Simulation summary

cubic LaCoO3, at p = 2.5 GPa; r2SCAN+rVV10; density of states N(E) averaged over approximately EF ± 0.2 eV 0.816 states/eV per atom; spin polarisation near the Fermi level -80.86 %
BiTaSe4 (Cm), -1% (100) biaxial strain; optB88-vdW; density of states N(E) averaged over approximately EF ± 0.2 eV 0.329 states/eV per atom; strain energy Es 1.714 meV per atom; direction-averaged in-plane stress σip (positive for tension) -1.041 GPa
In2GaSb3 (P3m1), -3% strain along the [0001] axis, no transverse cell relaxation; GGA-PBE; density of states N(E) averaged over approximately EF ± 0.2 eV 0.034 states/eV per atom; strain energy Es 7.729 meV per atom; applied uniaxial stress (σ > 0 for tension) -2.441 GPa
V2O5 (Cmmm); GGA-PBE; density of states N(E) averaged over approximately EF ± 0.2 eV 0.183 states/eV per atom
WMo7 (P2/m), +3.6% shear strain between [001] and [010]; RPBE; density of states N(E) averaged over approximately EF ± 0.2 eV 0.626 states/eV per atom
PdNiSi (P-62m), +2% biaxial strain in the (11-20) plane; r²SCAN; density of states N(E) averaged over approximately EF ± 0.2 eV 0.246 states/eV per atom
La8Te (P-62m); rev-vdW-DF2; density of states N(E) averaged over approximately EF ± 0.2 eV 1.384 states/eV per atom
Ir2Pd (I4/mmm), -1% strain applied along the [001] axis; SCAN; density of states N(E) averaged over approximately EF ± 0.2 eV 1.169 states/eV per atom
ZrWS4 (P2/m); LDA; density of states N(E) averaged over approximately EF ± 0.2 eV 0.534 states/eV per atom
BaSrRu2O6 (Amm2); revPBE; density of states N(E) averaged over approximately EF ± 0.2 eV 0.609 states/eV per atom; spin polarisation near the Fermi level -8.70 %; max. atomic spin moment ms 0.385 μB
NaCl-type NbC, in the unit cell of NbN; GGA-PBEsol; density of states N(E) averaged over approximately EF ± 0.2 eV 0.341 states/eV per atom; Fermi-surface average of vF 8.502 10⁵ m/s
Pt2TaSi (Pmc21), +0.75% strain applied along the [001] axis; GGA-PBE; density of states N(E) averaged over approximately EF ± 0.2 eV 0.498 states/eV per atom; strain energy Es 0.350 meV per atom; applied uniaxial stress (σ > 0 for tension) 0.769 GPa